Calculated properties

r2SCAN gives the (11-22) RhSi2O13P3 surface in P321 (remark: may be polar) a surface formation energy of 1.59 J m-2.

r2SCAN+rVV10 predicts that the (100) surface of MgZr3N4 in I4/mmm has a surface formation energy of 1.79 J m-2.

r2SCAN predicts that the (021) TiHfN surface in Cmmm has a surface formation energy of 2.28 J m-2.

r2SCAN+rVV10 predicts that the (103) surface of ZrTiPd in P4/nmm has a surface formation energy of 1.98 J m-2.

r2SCAN gives the (10-1) surface plane of FeO (ferrous oxide) in C2/m (remark: perhaps lowered by a distortion) a surface formation energy of 0.51 J m-2.

r2SCAN+rVV10 predicts that the (21-30) hexagonal BiRb3 surface in P63/mmc has a surface formation energy of 0.28 J m-2.

r2SCAN gives the (321) V5Ge3 surface in I4/mcm a surface formation energy of 2.01 J m-2.

r2SCAN predicts that the (210) surface of HfNiGe in Pnma (no spin) has a surface formation energy of 1.87 J m-2.

r2SCAN+rVV10 predicts that the (111) CuAg2SbSe4 surface in I-42m has a surface formation energy of 0.40 J m-2.

r2SCAN predicts that the (011) Ga5Pd2Sc5 surface in Immm (remark: perhaps lowered by a distortion) has a surface formation energy of 1.30 J m-2.

r2SCAN predicts that the (11-20) surface plane of BaSiF6 (barium silicofluoride) in R-3m has a surface formation energy of 0.34 J m-2.

r2SCAN gives the (110) surface plane of HfB12 (hafnium dodecaboride) in Fm-3m (remark: perhaps lowered by a distortion) a surface formation energy of 2.54 J m-2.